Simulation summary

crystal  space group  system  method  remark  formation energy [eV per atom]
ZrCoCu2 intermetallic  I4/mmm  -  DFT-HSE06  doubtful: it includes the strain energy of another functional's geometry  0.02
cobalt magnesium aluminum silicide Co6Mg3AlSi2  Immm  -  DFT (LDA)  -  -0.39
RuNiSi  Pnma  -  r2SCAN-L  doubtful: it includes the strain energy of another functional's geometry  -0.46
AgTlO2  R-3m  -  DFT-HSE06  -  -0.40
Sc2NS  P63/mmc  -  PET-MAD-S 1.6 (machine-learned potential)  -  -2.16
CaNi4Ga6 intermetallic  P-6m2  -  DFT-r2SCAN  -  -0.40
Ag3PS3  R3c  -  rSCAN  doubtful: it includes the strain energy of another functional's geometry  -0.17
HfBiTe  R-3m  sheet, 1 layer  optB88-vdW  doubtful: it includes the strain energy of another functional's geometry  -0.27